intermetallic Fe₄Ni₃Cu [I4/mmm]; r²SCAN; formation energy: -0.05 eV/atom
mercury molybdenum oxide (Hg₂MoO₄) [P2/c]; r²SCAN; formation energy: -1.35 eV/atom
copper cobalt oxide (CuCo₄O₅) [P1̄]; r2SCAN+U+rVV10; formation energy: -1.11 eV/atom
palladium antimonide (PdSb) [I4/m], treated as non-magnetic; r²SCAN; formation energy: -0.23 eV/atom
GaAlB₂O₆ [P2₁/c]; r²SCAN; formation energy: -2.58 eV/atom
AgCuP₂S₂ [P3₁]; r²SCAN; formation energy: -0.22 eV/atom
Lu₂O₂(SO₄) [C2/c]; r²SCAN; formation energy: -2.89 eV/atom
TmHF₂ [P3̄m1]; r²SCAN; formation energy: -3.12 eV/atom
Tl3LaIn6Sn6Te18 [R32]; r2SCAN+rVV10; formation energy: -0.40 eV/atom
magnesium zinc sulfide (Mg₄ZnS₅) [R3m]; HSE; formation energy: -1.44 eV/atom
manganese iron oxide (MnFe₃O₄) [P1̄]; r2SCAN+U; formation energy: -1.56 eV/atom
lanthanum aluminum nitride (LaAlN₂) [P2₁2₁2₁]; r²SCAN; formation energy: -1.51 eV/atom
AuSbS₂ [P2₁/c]; r²SCAN; formation energy: -0.21 eV/atom
Zn2InPS2 [Cmc21]; r2SCAN+rVV10; formation energy: -0.72 eV/atom
magnesium tungsten oxide (Mg₃WO₆) [R3]; r2SCAN+U; formation energy: -2.76 eV/atom
Y₉HgTaMo₅O₃₂ [P2]; GGA-PBEsol; formation energy: -2.85 eV/atom